Calculated properties

We ran HSE06 on the Mo2W2Nb3(10-11) surface (R-3m) (11.5 Å film) (remark: doubtful: it includes the strain energy of another functional's geometry) and found that its surface energy is 3.5 J/m².

We ran r²SCAN-L on the (110) surface of Ir2ZnAl (Fm-3m) (10.6 Å film) (remark: doubtful) and found that its electronic density of states near the Fermi level (within about 0.2 eV) is 0.468 states/eV per atom.

When the NbRbCl6(11-20) surface (R-3) (14.1 Å film) is calculated with HSE06, the surface energy is 0.0 J/m².

We ran HSE03 on the AlCo(11-20) surface (P3m1) (5.3 Å film) (remark: doubtful: it includes the strain energy of another functional's geometry) and found that its surface energy is 1.5 J/m².